LDA gives monoclinic VTiO4 [Cm, #8] (uniaxial strain ε = +3% along [010]) a largest atomic spin magnetic moment of 0.959 μB.